Simulation summary

Ti3Ru4Cu [Pmmm] by r2SCAN meta-GGA → electrical resistivity at 300 K 26 uOhm cm
LaRhNiZn [R3m] by GGA-PBEsol → electrical resistivity at 300 K 33 uOhm cm